Computed values

We ran r2SCAN, against HSE06's band edges on a hydrogen interstitial defect in monoclinic Ba2CaSnTe4 in P2/m, #10 and found that its defect's donor level, below the conduction-band bottom is 1.27 eV, its defect's acceptor level, above the valence-band top is 0.85 eV, its defect's deepest level, from the nearer band edge is 0.85 eV and its formation energy of interstitial H⁺ at the valence-band top is 0.85 eV.
We ran the study of a defect in DD-RSH-CAM (with r2SCAN's lattice and size correction) on an oxygen monovacancy in bridgmanite (magnesium metasilicate) in Pnma, #62 and found that its anion vacancy's donor level below the conduction-band bottom, by DD-RSH-CAM is 4.30 eV, its defect's acceptor level by DD-RSH-CAM, above the valence-band top is 7.88 eV and its defect's deepest level by DD-RSH-CAM, from the nearer band edge is 4.47 eV.
We ran r2SCAN+U on triclinic GaO3Ti in P1, #1 and found that its largest atomic moment is 0.68 μB, its magnetisation is 0.00 T and its lead of parallel spins over the best other order is -0.7 meV per magnetic atom.
When monoclinic BiInSn6Te8 in Pm, #6 is calculated with DFT (r2SCAN), the density is 6.49 g/cm³, the energy above competing phases is 32 meV/atom, the cohesive energy is 2.91 eV/atom and the states at Fermi level is 0.05 per eV per atom.
When rhombohedral Be2SSe in R3m, #160 is calculated with hybrid DFT (HSE06), the complexity factor of the holes in HSE06 is 1.2, the hole mass in HSE06, in the lightest direction is 0.35 mₑ, the hole mass in HSE06, in the heaviest direction is 1.81 mₑ, the least vertical distance from the holes' band to the next, near its edge, in HSE06 is 0.18 eV, the assured complexity factor of the holes in HSE06 is 1.2 and the assured density-of-states mass of the holes in HSE06 is 0.54 mₑ.
When a (120)-oriented surface of monoclinic IrLa2O12Ta3 in P2_1, #4 is calculated with DFT (r2SCAN) (remark: may be polar), the surface energy is 1.27 J/m².
We ran DFT (r2SCAN) on rhombohedral F15NaTa2Zn2 in R-3c, #167 and found that its bulk modulus is 19 GPa.
We ran r2SCAN+U+rVV10 on monoclinic CuPd(HCO3)(NO3)3 in P2_1, #4 and found that its bulk modulus is 16 GPa.
We ran DFT (r2SCAN) on ReRuAlSi2 in P3m1 and found that its calculated band gap is 0.00 eV.
We ran the study of adsorption in HSE06+D4 (starting from r2SCAN's structures) on the (111) surface of Ni2AlSi3 in Pn-3m and found that its adsorption energy of H by HSE06+D4 is -0.35 eV.
We ran r2SCAN+rVV10 on a (100)-oriented surface of orthorhombic BiO(NO3) (bismuthyl nitrate) in Aem2, #39 and found that its surface energy is 0.17 J/m².
When orthorhombic Al2Co6CrFe14Mn in Pmm2, #25 is calculated with DFT (r2SCAN), the formation energy is -0.14 eV per atom.